Compound & System & Method & Remark & Result \\
\hline
Si (001) (2×1 phase, H-capped elsewhere) & band of the bend of GeH bonded to Cl and two Si (the lower in wavenumber of 2 such; one mode per cell) at the reacting site before the step Cl* + H* → HCl(g) (with one atom from each of two neighbouring top atoms that aren't dimerised (GeH-Cl and GeH-H); each site atom also has an outer H), 2.4 nm² surface cell & rev-vdW-DF2 & not checked against measurements & per-cell infrared absorption intensity for light polarized normal to the surface 0.0 km/mol \\
wurtzite ZnO with Ca on 41.7% of the cation sites & stress-free, one quasi-random Zn28Ca20O48 cell, single domain & DFT (PBEsol) & not checked against measurements & piezoelectric tensor component e$_{33}$ 2.10 C/m²; piezoelectric tensor component e$_{31}$ -0.60 C/m²; piezoelectric tensor component e$_{15}$ -0.36 C/m²; effective thin-film piezoelectric coefficient e$_{31}$,f -2.70 C/m² \\
bare Ru(0001) & O atom (in C8H8O2Ru; bonded to C, and to Ru of the surface; one of 2 alike) of reacted tricarbonyl(1,3-cyclohexadiene)ruthenium (split into C8H8O2Ru (on Ru) and CO (on Ru)), coverage 0.99 per nm² & RPBE ΔSCF on r²SCAN+rVV10 geometries & not checked against measurements; other products may be lower & core-level O 1s binding-energy shift (relative to O bonded to C in gaseous Ru(chd)(CO)3, after adding the adsorbate-free surface's work function) -3.41 eV \\
amorphous Si2N2O & reaction Si-N + NH3 → Si-NH2 + H-N of one molecule with one Si-N bond, lowest found in a search over such bonds & rev-vdW-DF2 on r²SCAN+rVV10 geometries & the same calculation in r2SCAN+rVV10 missed its lab check on reaction energies; a learned potential made the glass & ΔE$_{rxn}$ (vs. free molecule + empty glass, negative = favourable) -0.82 eV \\